Calculated properties

Calculations on an iodine-on-tellurium substitution (next to 3 Sc) in ScSbSeTe2 (space group R3m) (site fraction 1/14) with PET-OMAD-S (machine-learned potential) (remark: doubtful: it includes the strain energy of another functional's geometry) yield a substitution energy E_sub of -0.68 eV. With DFT (PBEsol), we obtain for a silicon-on-antimony substitution (site 3 of 3) in Al2In4As3Sb3 (space group P3m1) (site fraction 1/9) a substitution energy E_sub of 1.00 eV. Calculations on O substituting for C in Hf2CSi (space group Imm2) (1 in 8) with SCAN (remark: doubtful: it includes the strain energy of another functional's geometry) yield a substitution energy E_sub of -3.35 eV. Calculations on an arsenic-on-sulfur substitution in PbS2 (lead disulfide) (space group I4/mcm) (site fraction 1/16) with PET-OMAD-S (machine-learned potential) yield a substitution energy E_sub of 0.68 eV. Calculations on N substituting for O (next to 6 Mg) in Mg3ZnO4 (space group R-3m) (1 in 36) with MACE-MPA-0 (machine-learned potential) yield a substitution energy E_sub of 4.96 eV. With DFT (PBE), we obtain for a lead-on-indium substitution (4-fold site) in tetragonal indium(II) telluride (space group I4/mcm) (site fraction 1/16) (remark: doubtful) a substitution energy E_sub of 0.65 eV. With DFT (LDA), we obtain for S substituting for Te in NiTeSe (space group P3m1) (1 in 9) (remark: doubtful: it includes the strain energy of another functional's geometry) a substitution energy E_sub of -0.36 eV. With SevenNet-0 (machine-learned potential), we obtain for a palladium-on-gold substitution in Al2CuAu (space group P21/m) (site fraction 1/8) a substitution energy E_sub of -0.86 eV. With DFT (PBEsol), we obtain for an aluminum-on-molybdenum substitution in MoWO2S2 (space group P-6m2) (biaxially strained by -1% in the ordered crystal's own (0001) plane, 1 out of 4) (remark: doubtful: it includes the strain energy of another functional's geometry) a substitution energy E_sub of 1.24 eV. With DFT (r2SCAN), we obtain for a niobium-on-titanium substitution (site 3 of 3) in Al2Ta3Ti3C4 (space group P3m1) (site fraction 1/12) a substitution energy E_sub of 0.53 eV. With DFT (PBEsol), we obtain for a silicon-on-antimony substitution in pyrargyrite (silver orthothioantimonite) (site fraction 1/4) a substitution energy E_sub of 0.28 eV. With DFT (PBEsol), we obtain for a nitrogen-on-oxygen substitution (site 1 of 4) in ZrTiO4 (zirconium titanate) (space group C2/m) (site fraction 1/24) a substitution energy E_sub of 5.25 eV. Calculations on a bismuth-on-tellurium substitution (next to 3 Mo) in MoTiTe4 (space group P-6m2) (site fraction 1/16) with PET-MAD-S 1.6 (machine-learned potential) (remark: doubtful: it includes the strain energy of another functional's geometry) yield a substitution energy E_sub of 1.08 eV. Calculations on an iron-on-iridium substitution in Sn2AuIrZr2 (space group R3m) (site fraction 1/4) with r2SCAN+rVV10 yield a substitution energy E_sub of 2.33 eV. Calculations on an antimony-on-tellurium substitution in coloradoite (mercury(II) telluride) (site fraction 1/16) with DFT (r2SCAN) (remark: doubtful: it includes the strain energy of another functional's geometry) yield a substitution energy E_sub of 0.84 eV. Calculations on a chlorine-on-sulfur substitution (site 2 of 7) in W4S7Te (space group P3m1) (site fraction 1/21) with PBE+D3(BJ) yield a substitution energy E_sub of 1.75 eV. Calculations on a silicon-on-indium substitution in AlGaInAs3 (space group P3m1) (site fraction 1/4) with DFT (PBEsol) (remark: doubtful) yield a substitution energy E_sub of 0.78 eV. Calculations on V substituting for Si (site 3 of 4) in Sn3Si5Ge8 (space group Pmm2) (1 in 10) with PET-OMat-S (machine-learned potential) yield a substitution energy E_sub of 1.74 eV. With PET-OMat-S (machine-learned potential), we obtain for a niobium-on-tantalum substitution in SnTaSe4 (space group P-3m1) (site fraction 1/4) (remark: doubtful: it includes the strain energy of another functional's geometry) a substitution energy E_sub of -0.10 eV. Calculations on Mg substituting for Al in CuPt-ordered GaAlAs2 (space group R3m) (1 in 7) with PBE+D3(BJ) (remark: doubtful: it includes the strain energy of another functional's geometry) yield a substitution energy E_sub of 0.80 eV. With DFT (LDA), we obtain for a germanium-on-phosphorus substitution in Al4PAs3 (space group Pmm2) ((001)-oriented, in-plane biaxial strain of -2.4%, 1 of 4 sites doped) (remark: doubtful: it includes the strain energy of another functional's geometry) a substitution energy E_sub of 2.16 eV. Calculations on P substituting for Si (site 3 of 3) in CSi7 (space group R3) (1 in 28) with DFT (PBEsol) yield a substitution energy E_sub of 0.22 eV. With DFT (PBEsol), we obtain for N substituting for C in 3C-SiC (space group F-43m) (1 in 27) a substitution energy E_sub of -1.01 eV. Calculations on an aluminum-on-mercury substitution in HgKAs (space group P63/mmc) (site fraction 1/8) with MACE-MPA-0 (machine-learned potential) yield a substitution energy E_sub of 0.17 eV.